amorphous In-Ga-Zn oxide (In:Ga:Zn = 1:2:1), H atom (neighbours In at 1.76 Å (which has 4 O), Zn at 1.94 Å (3 O); nearest O at 2.67 and 2.76 Å) at an O vacancy holding one H (charge -1; as H on metal; the missing O was bonded to 1 In, 1 Ga and 1 Zn; nearest metals Zn at 1.7 Å, Ga at 1.9 Å, In at 2.6 Å, Ga at 3.0 Å and Ga at 3.4 Å) by DFT (r2SCAN) (remark: such values missed their lab check, which had only other elements; a learned potential made the glass; it may ionize in a larger cell; metals trap two of the electrons, and in HSE06 such forms are almost never as stable as charge +1) → ²H C_Q 0.061 MHz, electric field gradient asymmetry parameter 0.17
amorphous mixed oxide of indium, gallium and zinc in the atomic proportions 2:3:1, H atom (neighbours Ga at 1.64 Å (which has 3 O), In at 2.11 Å (5 O); nearest O at 2.74 and 2.84 Å) at an O vacancy holding two H (charge +2; as one H on metal and a hydroxyl; the missing O was bonded to 1 In and 2 Ga; nearest metals Ga at 1.9 Å, In at 2.1 Å, Ga at 2.5 Å, In at 3.1 Å and Ga at 3.5 Å) by LAK on r2SCAN geometries (remark: such values missed their lab check, which had only other elements; a learned potential made the glass) → ²H C_Q 0.073 MHz, electric field gradient asymmetry parameter 0.11
amorphous Ga-Zn oxide (Ga:Zn = 5:1), H atom (of a hydroxyl; nearest O at 1.054 and 1.44 Å; its O has Ga at 1.83 Å (which has 4 O), Ga at 1.92 Å (3 O)) at interstitial H (charge -1; as a hydroxyl; nearest metals Ga at 2.3 Å, Ga at 2.4 Å, Ga at 2.6 Å, Ga at 2.7 Å and Zn at 3.1 Å) by LAK on r2SCAN geometries (remark: such values missed their lab check, which had only other elements; a learned potential made the glass; metals trap two of the electrons) → ²H C_Q 0.095 MHz, electric field gradient asymmetry parameter 0.24
amorphous mixed oxide of indium, gallium and zinc in the atomic proportions 1:1:4, H atom (neighbours Zn at 1.59 Å (which has 3 O); nearest O at 2.59 and 2.66 Å) at interstitial H (charge -1; as H on metal; nearest metals Zn at 1.6 Å, Ga at 2.2 Å, Ga at 2.6 Å, Ga at 3.0 Å and Zn at 3.1 Å) by LAK on r2SCAN geometries (remark: such values missed their lab check, which had only other elements; a learned potential made the glass; usually not the lowest form at this charge; includes a lasting rearrangement of the glass) → ²H C_Q 0.070 MHz, electric field gradient asymmetry parameter 0.08
amorphous In-Zn-O with In:Zn = 1:1, H atom (of a hydroxyl; nearest O at 1.010 and 1.53 Å; its O has In at 2.07 Å (which has 5 O), In at 2.30 Å (6 O), In at 2.47 Å (6 O)) at interstitial H (charge +1; as a hydroxyl; nearest metals In at 2.6 Å, Zn at 2.6 Å, In at 2.6 Å, In at 2.7 Å and In at 3.2 Å) by HSE06 on r2SCAN geometries (remark: such values missed their lab check, which had only other elements; a learned potential made the glass) → ²H C_Q 0.165 MHz, electric field gradient asymmetry parameter 0.10
amorphous mixed oxide of indium, gallium and zinc in the atomic proportions 1:4:1, H atom (neighbours In at 1.83 Å (which has 4 O); nearest O at 2.66 and 2.69 Å) at interstitial H (charge -1; as H on metal; nearest metals In at 1.8 Å, In at 3.0 Å, Ga at 3.1 Å, Ga at 3.2 Å and Ga at 3.2 Å) by DFT (r2SCAN) (remark: such values missed their lab check, which had only other elements; a learned potential made the glass; usually not the lowest form at this charge; includes a lasting rearrangement of the glass) → ²H C_Q 0.041 MHz, electric field gradient asymmetry parameter 0.05
a-InGaZnO4 cooled at a rate of 270 × 10¹² K/s, H atom (neighbours Ga at 1.51 Å (which has 3 O); nearest O at 2.24 and 2.64 Å) at an O vacancy with one H 4.0 Å away (charge -1; as H on metal; the missing O was bonded to 2 In and 1 Ga; the metals nearest to the vacant site are Zn at 1.7 Å, In at 2.0 Å, In at 2.5 Å, Zn at 3.0 Å and Ga at 3.5 Å) by HSE06 on r2SCAN geometries (remark: such values missed their lab check, which had only other elements; a learned potential made the glass; it may ionize in a larger cell; metals trap two of the electrons, and in HSE06 such forms are almost never as stable as charge +1) → ²H C_Q 0.096 MHz, electric field gradient asymmetry parameter 0.05
amorphous Ga-Zn-O with Ga:Zn = 2:1, H atom (of a hydroxyl; nearest O at 0.973 and 2.47 Å; its O has Ga at 1.93 Å (which has 4 O), Ga at 1.95 Å (4 O)) at an O vacancy with two H 3.4 and 5.8 Å away (charge +2; as one H on metal and a hydroxyl; the missing O was bonded to 2 Ga and 1 Zn; the metals nearest to the vacant site are Ga at 1.7 Å, Ga at 2.0 Å, Zn at 2.2 Å, Ga at 3.3 Å and Zn at 3.4 Å) by HSE06 on r2SCAN geometries (remark: such values missed their lab check, which had only other elements; a learned potential made the glass; includes a lasting rearrangement of the glass) → ²H C_Q 0.281 MHz, electric field gradient asymmetry parameter 0.09
amorphous In-Ga-O with In:Ga = 1:5, H atom (neighbours Ga at 1.65 Å (which has 4 O), In at 2.01 Å (5 O); nearest O at 2.65 and 2.75 Å) at an O vacancy holding one H (charge +1; as H on metal; the missing O was bonded to 1 In and 2 Ga; nearest metals Ga at 2.0 Å, In at 2.1 Å, Ga at 3.0 Å, Ga at 3.1 Å and Ga at 3.6 Å) by LAK on r2SCAN geometries (remark: such values missed their lab check, which had only other elements; a learned potential made the glass) → ²H C_Q 0.059 MHz, electric field gradient asymmetry parameter 0.45
amorphous In-Ga oxide (In:Ga = 1:2), H atom (neighbours Ga at 1.56 Å (which has 4 O); nearest O at 2.62 and 2.63 Å; H at 2.29 Å) at an O vacancy holding two H (charge 0; as two H on metals; the missing O was bonded to 3 Ga; nearest metals Ga at 1.9 Å, Ga at 2.3 Å, Ga at 2.4 Å, Ga at 2.9 Å and Ga at 3.0 Å) by LAK on r2SCAN geometries (remark: such values missed their lab check, which had only other elements; a learned potential made the glass) → ²H C_Q 0.081 MHz, electric field gradient asymmetry parameter 0.09
amorphous In-Zn oxide (In:Zn = 1:5), H atom (of a hydroxyl; nearest O at 0.969 and 2.07 Å; its O has Zn at 1.97 Å (which has 5 O), Zn at 2.05 Å (5 O), Zn at 2.09 Å (5 O)) at interstitial H (charge +1; as a hydroxyl; nearest metals Zn at 2.4 Å, Zn at 2.5 Å, Zn at 2.5 Å, Zn at 2.6 Å and Zn at 2.6 Å) by DFT (r2SCAN) (remark: such values missed their lab check, which had only other elements; a learned potential made the glass; includes a lasting rearrangement of the glass) → ²H C_Q 0.281 MHz, electric field gradient asymmetry parameter 0.03